DFT results

Q: What does DFT-PBEsol give for BaCu2SnS2Se2 [C2, monoclinic]?
A: The ⟨d⟩ from the Cu site to its 5 NNs is 2.473 Å.